Crystal  Case  Method  Remark  Mean Bader charge of the Si bonded to it (before the kick) [e]
initially bare Si(100), with buckled dimers (p(2×2)), then modified (added HBr: 1.7 per nm²)  recoil ejection of H from the surface, kick along the outward normal to the H atom, which has 1 H-Si bond to the surface and lies 0.64 Å below the highest atom, 1.18 nm² cell at 0 K  r²SCAN  Bader's method divides the host's own bonds unreliably  0.74